Computed values

- near-interface oxygen vacancy in a-Al2O3/a-SiO2, 0.5 Å into the amorphous SiO2 from interface 1: TASK (remark: one site in one model; a metastable level in HSE06; the same calculation in HSE06 missed its lab check) transition level above valence band of amorphous Al2O3 (+1/0) 0.91 eV
- amorphous indium zinc oxide with an atomic In:Zn ratio of 1:2, Zn atom (bonded to 5 O at 1.95 to 2.46 Å), defect-free, quenched sample 7: HSE06 on r2SCAN geometries (remark: such values missed their lab check; a learned potential made the glass) quadrupole coupling C_Q of ⁶⁷Zn 16.3 MHz
- gaseous GeMe3(CH2Ph), name: (benzyl)trimethylgermane: binary-encounter-Bethe (BEB) theory on G0W0 levels//ωB97X-D3(BJ) (remark: not checked against measurements) total electron-impact ionization cross section at 70 eV 30.8 Å², total electron-impact ionization cross section at 100 eV 29.5 Å², total electron-impact ionization cross section at 200 eV 22.9 Å², total electron-impact ionization cross section at 500 eV 13.2 Å², total electron-impact ionization cross section at 1000 eV 7.92 Å²
- calcium- and silicon-codoped wurtzite GaN, with 16.7% and 16.7% of cation sites occupied, respectively, (0001) film at -2% biaxial strain, one quasi-random Ga32Ca8Si8N48 cell, uniform polarization reversal through the layered hexagonal structure: PBEsol (remark: not checked against measurements) switching barrier 508.6 meV per formula unit, energy of the reversed state relative to the start, with the dopants left in place -5.1 meV per formula unit, spontaneous polarization (half the charge switched along c) 135.5 μC/cm²
- Si, interstitial chromium complexed with a zinc substitutional, charge +1, spin 3/2, about C3v symmetry, nucleus: Si with 4 Si at 2.35 to 2.36 Å, 4.7 Å from the atom with the most spin, mean of 3 alike: DD-PBE0 on HSE06 geometries (remark: may be spin-contaminated; the isotropic part lacks core polarization) isotropic ²⁹Si hyperfine coupling a -3.08 MHz, axial ²⁹Si hyperfine coupling b (A∥ = a + 2b) -0.16 MHz
- perovskite-phase BaTiO3 with 1 gallium and 1 tantalum co-substituted for titanium in every 8 formula units, lowest arrangement found, stress-free, space group Cm, pseudocubic axes a ≤ b ≤ c, single domain at 0 K and fixed strain: r2SCAN+rVV10 with PBEsol's Born charges and ε∞ (remark: this method missed its lab check; seems to include a switch that may be irreversible; the cell is polar, so this may be a frozen ferroelectric's response) permittivity between fields of ±1 MV/cm (along b) 107, polarization induced by 1 MV/cm (along b, in the stiffer sense) 4.88 μC/cm², energy density stored at 1 MV/cm (along b, in the stiffer sense) 2.33 J/cm³, polarization induced by 1 MV/cm (along b, in the softer sense) 13.97 μC/cm², energy density stored at 1 MV/cm (along b, in the softer sense) 5.12 J/cm³
- GaAs, gallium-on-arsenic antisite defect complexed with a boron-for-gallium substitution, charge -1, spin 1/2, about Cs symmetry, nucleus: Ga with 3 As at 2.46 to 2.52 Å and 1 Ga at 2.52 Å, 2.52 Å from the atom with the most spin, mean of 2 alike: r2SCAN on HSE06 geometries net spin on the atom (in its Voronoi cell) 0.139 electrons
- bare (-111) surface of monoclinic ZrO2, C atom (bonded to 3 H and N; one of 6 alike) of intact adsorbed SiH(NMe2)3, coverage 0.75 per nm²: PBEsol ΔSCF on r2SCAN+rVV10 geometries (remark: its lab check passed, but had no case like this) core-level C 1s binding energy (from the vacuum level of the adsorbate-free surface, calibrated to one measured line) 290.52 eV
- otherwise Cl-terminated Ge(001)-(2×1), reaction C2H2(g) → C2H2* (addition to dangling bonds; one C atom bonds to each site) at the two atoms of one dimer (bare Ge and bare Ge), 2.56 nm² cell: transition-state theory on HSE06-D3(BJ)//r2SCAN+rVV10 (remark: r2SCAN+rVV10 missed its lab check on barriers) log10 of the rate constant of crossing the barrier in s⁻¹ (from the adsorbed state, 300 °C) 9.4, log10 of the rate constant of crossing the barrier in s⁻¹ (from the adsorbed state, 400 °C) 9.8, log10 of the rate constant of crossing the barrier in s⁻¹ (from the adsorbed state, 500 °C) 10.1
- In2O3 (Ia-3) with Mn on 3.12% of the In sites (9.5×10²⁰ cm⁻³), periodic array of neutral dopants, site beside 6 O, at the undoped r2SCAN lattice, site symmetry 2, no spin-orbit coupling: r2SCAN (remark: not checked against measurements; another form is close in energy, and other methods may prefer it) shift on doping of the lowest level into which the valence band edge splits (majority spin) -0.050 eV, spectral weight of the lowest level into which the valence band edge splits (majority spin) 12 %, shift on doping of the second-lowest level into which the valence band edge splits (majority spin) 0.012 eV, spectral weight of the second-lowest level into which the valence band edge splits (majority spin) 71 %, shift on doping of the third-lowest level into which the valence band edge splits (majority spin) 0.213 eV, spectral weight of the third-lowest level into which the valence band edge splits (majority spin) 10 %
- AlN, nitrogen interstitial complexed with a germanium-for-aluminum substitution, charge +1, spin 1/2, about Cs symmetry, nucleus: Ge with 4 N at 1.83 to 1.86 Å, part of the defect, 1.83 Å from the atom with the most spin: HSE06 (remark: the isotropic part lacks core polarization) isotropic ⁷³Ge hyperfine coupling a 13.0 MHz, axial ⁷³Ge hyperfine coupling b (A∥ = a + 2b) 0.49 MHz
- gas-phase abstraction Sc(Me-amd)3 + OH → Sc(CH3NC(CH3)NCH2)(Me-amd)2 + H2O, Me-amd: N,N'-dimethylacetamidinate: PBE0-D3(BJ)//ωB97X-D3(BJ) (remark: the same calculation in ωB97M-V missed its lab check on transition metals' reaction enthalpies) reaction enthalpy at 298 K -137.6 kJ/mol
- gas-phase dissociation SeCl(OtBu) → SeCl + OtBu: ωB97M-V//ωB97X-D3(BJ) (remark: not checked against measurements) bond dissociation energy at 0 K 2.36 eV
- the gas-phase ligand exchange WH2Cp2 + Al(C2H5)3 → WH(C2H5)Cp2 + AlH(C2H5)2: r2SCAN-D4//ωB97X-D3(BJ) (remark: not checked against measurements) activation enthalpy at 298 K (from separated reactants, singlet path) 139.2 kJ/mol
- ScAl [Pm-3m], free-standing 1.19 nm thick (110) film, 5 atomic layers, 300 K, current along [1-10]: r2SCAN (remark: not checked against measurements) ballistic conductance per width (Fermi level shifted by -0.2 eV) 4.42 G₀/nm, ballistic conductance per width (Fermi level shifted by -0.1 eV) 4.94 G₀/nm, ballistic conductance per width (Fermi level shifted by +0.1 eV) 6.28 G₀/nm, ballistic conductance per width (Fermi level shifted by +0.2 eV) 6.91 G₀/nm
- an extra Nb atom in amorphous InGaZnO4, charge +5, mean over cells: r2SCAN (remark: a learned potential made the glass; a saddle is unconfirmed) Bader charge of Nb (at the transition state of migration) 2.77 e, net spin moment (at the transition state of migration) 0.0 μB, distance from Nb to its nearest atom (at the transition state of migration) 1.87 Å, strain energy of the glass (at the transition state of migration) 13.20 eV